Crystal, Method, Atomic volume [Å³ per atom]
δ-Sb2Te, PBE+D3(BJ), 31